| compound | space group | system | theory | remark | highest optical phonon frequency at Γ [1/cm] |
|---|---|---|---|---|---|
| As1 B3 P1 Sb1 | No. 8 | -0.8% strain applied along the [100] axis | r2SCAN | without LO-TO splitting | 773 |
| Al1 Mn2 Mo1 | No. 225 | - | AM05 | without LO-TO splitting | 368 |